- HgZn3Te4 [Cm]: r²SCAN+D3(BJ) formation enthalpy -0.4 eV per atom
- Ca2PdO4 [Cmmm]: DFT-PBEsol formation enthalpy -2.1 eV per atom
- Sr2Mg3O5 [Immm]: DFT-HSE06 formation enthalpy -2.6 eV per atom
- InCdBiBr6 [P312]: r²SCAN+SOC formation enthalpy -1.0 eV per atom
- Cd2Zn2STe2Se [Pm]: DFT-PBEsol formation enthalpy -0.5 eV per atom
- K4Br3Cl [Imm2]: MS0 formation enthalpy -1.9 eV per atom
- Sr2NiAgSi6 [Amm2]: DFT-PBEsol formation enthalpy -0.4 eV per atom
- Ti3Ag2Ga [P4/mmm]: PET-OMAD-S (machine-learned potential) formation enthalpy -0.1 eV per atom
- ZrRuNiMg [F-43m]: DFT-r2SCAN formation enthalpy -0.4 eV per atom
- HgI2Cl [P1]: DFT (LDA) (remark: doubtful: it includes the strain energy of another functional's geometry) formation enthalpy -0.6 eV per atom
- HfZrTiS6 [P312]: r²SCAN+D3(BJ) formation enthalpy -1.8 eV per atom
- Ag2Pd2SnSb [P4mm]: DFT-r2SCAN formation enthalpy -0.2 eV per atom
- Zr4SiGe3 [Pm]: DFT-r2SCAN formation enthalpy -0.9 eV per atom
- Y4SeS5 [Cm]: WC (remark: doubtful: it includes the strain energy of another functional's geometry) formation enthalpy -2.1 eV per atom
- Sn6AsP5 [Cm]: PET-OMat-S (machine-learned potential) (remark: doubtful: it includes the strain energy of another functional's geometry) formation enthalpy 0.0 eV per atom
- Ta2NbGe6 [C222]: DFT (LDA) formation enthalpy -0.4 eV per atom
- AuCNS [R3m]: DFT-PBEsol formation enthalpy 0.5 eV per atom
- NbCr2Si [Ama2]: DFT (LDA) (remark: doubtful: it includes the strain energy of another functional's geometry) formation enthalpy -0.3 eV per atom
- Cu2TiS3 [C2/m]: DFT-r2SCAN formation enthalpy -0.9 eV per atom
- CsKLi2Te2 [P4mm]: DFT-HSE06 formation enthalpy -1.2 eV per atom
- HgCuSTe [R3m]: DFT (LDA) formation enthalpy -0.1 eV per atom
- CaNi3ZnAl [P2/m]: PET-OMat-S (machine-learned potential) formation enthalpy -0.4 eV per atom
- In2GaAlS4 [I-4]: DFT-PBEsol formation enthalpy -0.6 eV per atom
- A15 Mo3Sn [Pm-3n]: DFT-r2SCAN formation enthalpy 0.1 eV per atom
- RbRhSe2 [R-3m]: MACE-MPA-0 (machine-learned potential) formation enthalpy -0.7 eV per atom
- Sc2BiSbSe4Te2 [Cm]: r²SCAN-L (remark: doubtful: it includes the strain energy of another functional's geometry) formation enthalpy -1.0 eV per atom
- Lu3ScN2O3 [Cm]: SevenNet-l3i5 (machine-learned potential) formation enthalpy -2.7 eV per atom
- Na2Al2S3Te [C2]: DFT (LDA) formation enthalpy -1.1 eV per atom
- LiAg3O2 [Pn-3m]: DFT-PBEsol formation enthalpy -0.2 eV per atom
- TaNb2N [Cmmm]: DFT-PBEsol formation enthalpy -0.6 eV per atom
- Ti6AgGa [P-6m2]: MS1 (remark: doubtful: it includes the strain energy of another functional's geometry) formation enthalpy -0.1 eV per atom
- ZnGdPtGe2 [I-4m2]: DFT-PBEsol formation enthalpy -0.7 eV per atom